crystal & space group & functional & bulk modulus B0 [GPa] \\
\hline
Co₃NiY₄ & Pmm2 & r2SCAN meta-GGA & 70 \\
Al₃CuNb₂ & R3̄m & r2SCAN meta-GGA & 163 \\
GaHfNi₄ & F4̄3m & r2SCAN meta-GGA & 196 \\
C9H15N3O & P-1 & r²SCAN+rVV10 & 13 \\